HfZrO4 in Pc, F on O's site, an ordered alloy by DFT-HSE06 -> net magnetic moment of the defect with charge +1 0 μB, net magnetic moment of the defect with charge 0 1 μB, net magnetic moment of the defect with charge -1 0 μB
rubidium sodium rhenium oxide (Rb2Na3ReO6) in C2/m, O vacancy (VO), site 4i at 0.3 0 0.67, in the growth that favours it most by r2SCAN with HSE06 band edges (remark: further charges may be stable) -> formation energy E_f of the defect with charge +2 for a Fermi level at the top of the valence band -4.84 eV, formation energy E_f of the defect with charge +1 for a Fermi level at the top of the valence band -2.65 eV
(30-1) ordered Cd0.5Zn0.5Te0.25Se0.75 surface in C2, Cd2Zn2TeSe3 termination above Cd2Zn2TeSe3, from the bulk band edges by r2SCAN+rVV10 -> conduction band minimum below the vacuum level 4.49 eV
indium gallium arsenide (InGa2As3) in Cc, Ga-site Co (CoGa), site 4a at 0.5 0.25 -0.0, in the growth that favours it most by r2SCAN+rVV10 with HSE06 band edges -> formation energy for EF in the middle of the band gap 1.05 eV
BN in F-43m, S on N's site next to interstitial H by DFT-r2SCAN (remark: S_N–H_i(+2) is lower with its parts further apart) -> E(2+/0) - E_VBM 1.98 eV
(110) intermetallic CrRh3 surface in Pm-3m, 2 Rh termination above CrRh by DFT-r2SCAN -> WF 4.39 eV
silver molybdenum oxide (Ag6Mo10O33) in P-1, Mo vacancy (VMo), site 2i at 0.18 -0.0 0.68, in equilibrium with the phases into which the crystal would decompose by r2SCAN with HSE06 band edges (remark: further charges may be stable) -> formation energy E_f of the defect with charge -6 for a Fermi level at the top of the valence band 17.11 eV
(210) cubic perovskite CsCdF3 surface, F (out of CsF) termination above CdF (out of CdF2) and CsF, from the bulk band edges by DFT-HSE06 -> ionisation energy 8.74 eV
La2Ag2O2TeSe in P4mm, Te vacancy, in the growth that favours it most by r2SCAN with HSE06 band edges -> formation energy for EF in the middle of the band gap 1.67 eV
W0.238Mo0.762Si2 in I4/mmm, random alloy by DFT-r2SCAN -> average tungsten–silicon nearest-neighbour (NN) separation 2.61 Å, average molybdenum–silicon nearest-neighbour (NN) separation 2.61 Å
zinc-blende GaAs, O–As complex (OAs–AsGa) by DFT-r2SCAN -> E(+/-) - E_VBM 0.98 eV
bismuth gallium telluride (BiGaTe) in Cm, Bi vacancy (VBi), site 2a at 0 0 0, in the growth that favours it most by r2SCAN+rVV10 with HSE06 band edges -> formation energy E_f of the defect with charge +1 for a Fermi level at the top of the valence band 1.11 eV, formation energy E_f of the defect with charge 0 for a Fermi level at the top of the valence band 1.24 eV, formation energy E_f of the defect with charge -1 for a Fermi level at the top of the valence band 2.16 eV
Zr3Se in P42/n, (001) surface, ending in Zr (out of ZrSe) over Se (out of ZrSe) and Zr by DFT-r2SCAN -> displacement of surface zirconium atoms away from the middle of the slab -0.37 Å
barium nickel oxide (BaNi4O8) in R-3m, (0001) slab, half a layer of Ba termination above 4 O by DFT-r2SCAN -> surface energy per unit area 0.70 J/m^2
M-type LuTaO4 in C2/c, interstitial Lu by r2SCAN with HSE06 band edges -> E(3+/2+) - E_VBM 3.80 eV, E_CBM - E(3+/2+) 1.92 eV, E(2+/+) - E_VBM 4.14 eV, E_CBM - E(2+/+) 1.58 eV, E(+/0) - E_VBM 4.72 eV, E_CBM - E(+/0) 1.00 eV
(10-11) ordered Y2AgGa0.5Al0.5 surface in R-3m, Y termination above Ag, Y and Ga by DFT-r2SCAN -> WF 2.99 eV